Simulation summary

Y₂Au₃Al₅ in Ibam by r²SCAN -> intrinsic resistivity at 300 K 27 μΩ-cm
TlCu₂S₂ in I4/mmm by r²SCAN -> intrinsic resistivity at 300 K 42 μΩ-cm
LiC₆ in P6/mmm by r²SCAN -> intrinsic resistivity at 300 K 3 μΩ-cm [measured: resistivity 3.97 μΩ cm (in the basal plane, 300 K, stage 1)]
ScB₄ in P4/mbm by r²SCAN -> intrinsic resistivity at 300 K 34 μΩ-cm
Sc3N2 in P-3m1 by r²SCAN -> intrinsic resistivity at 300 K 21 μΩ-cm
ErHg₃ in P6₃/mmc by r²SCAN -> intrinsic resistivity at 300 K 25 μΩ-cm
NbW₃C₃N in Pmm2 by r²SCAN -> intrinsic resistivity at 300 K 17 μΩ-cm
Sc₄AsSe₃ in P6₃/mmc by GGA-PBEsol -> intrinsic resistivity at 300 K 31 μΩ-cm
Ni₃PtSi₄ in P2₁/m by r²SCAN -> intrinsic resistivity at 300 K 17 μΩ-cm
Ti5B4C3 in P-3m1 by r²SCAN -> intrinsic resistivity at 300 K 8 μΩ-cm
Ni₄Be₃Si₂ in R3̄m by r²SCAN -> intrinsic resistivity at 300 K 10 μΩ-cm
ScTiNbB₆ in P6̄m2 by r²SCAN -> intrinsic resistivity at 300 K 8 μΩ-cm
CaMgZn₄Al₄Ge₄ in P3m1 by r²SCAN -> intrinsic resistivity at 300 K 22 μΩ-cm
DyCdGa in P6̄2m by r²SCAN -> intrinsic resistivity at 300 K 45 μΩ-cm
AcPdGe₃ in I4mm by r²SCAN -> intrinsic resistivity at 300 K 16 μΩ-cm
TiAl₇ in P4/mmm by r²SCAN -> intrinsic resistivity at 300 K 17 μΩ-cm
CaAu₂ in Imma by r²SCAN -> intrinsic resistivity at 300 K 13 μΩ-cm
LiNi₂Si in Fm3̄m by r²SCAN -> intrinsic resistivity at 300 K 6 μΩ-cm
LiPtAl₂ in Fm3̄m by r²SCAN -> intrinsic resistivity at 300 K 6 μΩ-cm
AcH₂ in Fm3̄m by r²SCAN -> intrinsic resistivity at 300 K 20 μΩ-cm
Mg3B4O in R-3m by r²SCAN -> intrinsic resistivity at 300 K 17 μΩ-cm
MgZr₃N₄ in Pm3̄m by r²SCAN -> intrinsic resistivity at 300 K 17 μΩ-cm
TaNb₂Sn in Ama2 by r²SCAN -> intrinsic resistivity at 300 K 165 μΩ-cm
Sc2O in Fd-3m by r²SCAN -> intrinsic resistivity at 300 K 80 μΩ-cm